Computed values

Compound  System  Functional  Remark  Result
amorphous indium-gallium oxide (1:1 In:Ga)  In atom (with a share of the trapped electrons; neighbours O at 2.12, 2.32, 2.37, 2.42 and 2.51 Å; nearest metal In at 2.93 Å; 1.87 Å from the defect) at an O vacancy holding one H (charge -1; as H on metal; the missing O was bonded to 3 In; nearest metals In at 1.7 Å, In at 1.9 Å, In at 2.4 Å, Ga at 3.4 Å and In at 3.4 Å)  LAK on r2SCAN geometries  such values missed their lab check, which had only other elements; a learned potential made the glass; metals trap two of the electrons, and in HSE06 such forms are almost never as stable as charge +1  C_Q(¹¹⁵In) -304 MHz; quadrupole asymmetry parameter η 0.29
amorphous InGaZnO4  In atom (bonded to 5 O; 3.03 Å from the defect) at an O vacancy holding one H (charge -1; as H on metal; the missing O was bonded to 2 In and 1 Ga; nearest metals Ga at 2.1 Å, Ga at 2.3 Å, In at 2.6 Å, In at 2.8 Å and In at 3.5 Å)  LAK on r2SCAN geometries  such values missed their lab check, which had only other elements; a learned potential made the glass; it may ionize in a larger cell; metals trap two of the electrons, and in HSE06 such forms are almost never as stable as charge +1  C_Q(¹¹⁵In) 98 MHz
amorphous In-Ga-Zn oxide (In:Ga:Zn = 10:1:1)  In atom (bonded to 5 O; 2.51 Å from the defect) at an O vacancy holding one H (charge +1; as H on metal; the missing O was bonded to 4 In; nearest metals In at 2.2 Å, In at 2.2 Å, In at 2.5 Å, In at 3.1 Å and Zn at 3.4 Å)  DFT (r2SCAN)  such values missed their lab check, which had only other elements; a learned potential made the glass  C_Q(¹¹⁵In) -376 MHz; quadrupole asymmetry parameter η 0.20
amorphous In-Ga-Zn-O (In:Ga:Zn = 1:1:2)  In atom (bonded to 5 O; 3.43 Å from the defect) at interstitial H (charge -1; as a hydroxyl; nearest metals Zn at 2.5 Å, Zn at 2.6 Å, Ga at 2.9 Å, In at 3.4 Å and Ga at 3.5 Å)  HSE06 on r2SCAN geometries  such values missed their lab check, which had only other elements; a learned potential made the glass; metals trap two of the electrons, and in HSE06 such forms are almost never as stable as charge +1  C_Q(¹¹⁵In) -159 MHz
amorphous In-Ga-Zn oxide (In:Ga:Zn = 2:1:1)  In atom (bonded to 5 O; to 6 O without the defect; 2.43 Å from the defect) at an O vacancy holding two H (charge +2; as one H on metal and a hydroxyl; the missing O was bonded to 4 In; nearest metals In at 2.0 Å, In at 2.3 Å, In at 2.4 Å, In at 2.7 Å and In at 3.6 Å)  DFT (r2SCAN)  such values missed their lab check, which had only other elements; a learned potential made the glass  C_Q(¹¹⁵In) 352 MHz; quadrupole asymmetry parameter η 0.73
amorphous In-Ga-Zn-O (In:Ga:Zn = 3:1:2)  In atom (with a share of the trapped electrons; neighbours O at 2.05, 2.18, 2.23 and 2.25 Å; nearest metal In at 2.88 Å; 5.35 Å from the defect) at interstitial H (charge -1; as a hydroxyl; nearest metals Zn at 2.3 Å, Zn at 2.5 Å, In at 2.8 Å, In at 2.8 Å and Zn at 2.9 Å)  HSE06 on r2SCAN geometries  such values missed their lab check, which had only other elements; a learned potential made the glass; it may ionize in a larger cell; metals trap two of the electrons, and in HSE06 such forms are almost never as stable as charge +1; the sign means little, as η is near 1  C_Q(¹¹⁵In) -259 MHz; quadrupole asymmetry parameter η 0.87
amorphous In-Ga oxide (In:Ga = 3:1)  In atom (bonded to 6 O; 3.85 Å from the defect) at an O vacancy holding one H (charge -1; as H on metal; the missing O was bonded to 4 In; nearest metals Ga at 1.6 Å, In at 2.2 Å, In at 2.3 Å, In at 2.6 Å and In at 3.7 Å)  HSE06 on r2SCAN geometries  such values missed their lab check, which had only other elements; a learned potential made the glass; it may ionize in a larger cell; metals trap two of the electrons, and in HSE06 such forms are almost never as stable as charge +1  C_Q(¹¹⁵In) -222 MHz
amorphous In-Ga-Zn-O (In:Ga:Zn = 3:2:1)  In atom (bonded to 6 O at 2.10 to 2.30 Å), defect-free, quenched sample 2  r2SCAN with semicore states  such values missed their lab check, which had only other elements; a learned potential made the glass  C_Q(¹¹⁵In) 276 MHz
amorphous In-Ga-Zn oxide (In:Ga:Zn = 5:1:6)  In atom (neighbours O at 2.13, 2.18, 2.24, 2.27 and 2.27 Å; H at 1.84 Å; nearest metal Zn at 2.85 Å; 1.84 Å from the defect) at interstitial H (charge -1; as H on metal; nearest metals In at 1.8 Å, Zn at 2.2 Å, Zn at 2.5 Å, Zn at 3.2 Å and In at 3.3 Å)  LAK on r2SCAN geometries  such values missed their lab check, which had only other elements; a learned potential made the glass; usually not the lowest form at this charge  C_Q(¹¹⁵In) -252 MHz; quadrupole asymmetry parameter η 0.48
amorphous In-Ga-Zn-O (In:Ga:Zn = 3:1:1)  In atom (bonded to 5 O at 2.09 to 2.28 Å), defect-free, quenched sample 3  r2SCAN with semicore states  such values missed their lab check, which had only other elements; a learned potential made the glass  C_Q(¹¹⁵In) -146 MHz
amorphous In₂O₃  In atom (bonded to 5 O; 3.84 Å from the defect) at an O vacancy holding one H (charge +1; as H on metal; the missing O was bonded to 4 In; nearest metals In at 2.0 Å, In at 2.1 Å, In at 2.4 Å, In at 2.4 Å and In at 3.7 Å)  DFT (r2SCAN)  such values missed their lab check, which had only other elements; a learned potential made the glass  C_Q(¹¹⁵In) 183 MHz; quadrupole asymmetry parameter η 0.80
amorphous In-Zn oxide (In:Zn = 5:1)  In atom (bonded to 5 O; 3.29 Å from the defect) at an O vacancy (charge 0; the missing O was bonded to 3 In and 1 Zn; nearest metals In at 1.8 Å, Zn at 2.4 Å, In at 2.6 Å, In at 2.7 Å and In at 3.0 Å)  LAK on r2SCAN geometries  such values missed their lab check, which had only other elements; a learned potential made the glass; it may ionize in a larger cell  C_Q(¹¹⁵In) 200 MHz
amorphous In-Ga-Zn oxide (In:Ga:Zn = 2:2:1)  In atom (bonded to 5 O; 3.69 Å from the defect) at interstitial H (charge +1; as a hydroxyl; nearest metals Ga at 2.3 Å, Zn at 2.6 Å, Ga at 2.9 Å, In at 3.1 Å and Ga at 3.2 Å)  HSE06 on r2SCAN geometries  such values missed their lab check, which had only other elements; a learned potential made the glass; includes a lasting rearrangement of the glass  C_Q(¹¹⁵In) 266 MHz
amorphous In-Ga-Zn-O (In:Ga:Zn = 2:1:2)  In atom (bonded to 5 O; 3.82 Å from the defect) (the lower in coupling of 2 such) at interstitial H (charge -1; as H on metal; nearest metals Zn at 1.7 Å, Zn at 1.7 Å, In at 2.7 Å, In at 3.2 Å and Zn at 3.4 Å)  DFT (r2SCAN)  such values missed their lab check, which had only other elements; a learned potential made the glass; usually not the lowest form at this charge  C_Q(¹¹⁵In) -237 MHz; quadrupole asymmetry parameter η 0.62
amorphous In-Ga-Zn-O (In:Ga:Zn = 4:2:3)  In atom (bonded to 6 O; 3.92 Å from the defect) at interstitial H (charge +1; as a hydroxyl; nearest metals In at 2.6 Å, In at 2.7 Å, Zn at 2.9 Å, In at 3.2 Å and In at 3.3 Å)  LAK on r2SCAN geometries  such values missed their lab check, which had only other elements; a learned potential made the glass  C_Q(¹¹⁵In) -161 MHz
amorphous In-Zn oxide (In:Zn = 1:3)  In atom (bonded to 6 O at 2.15 to 2.26 Å), defect-free, quenched sample 3  DFT (r2SCAN)  such values missed their lab check, which had only other elements; a learned potential made the glass  C_Q(¹¹⁵In) 121 MHz; quadrupole asymmetry parameter η 0.59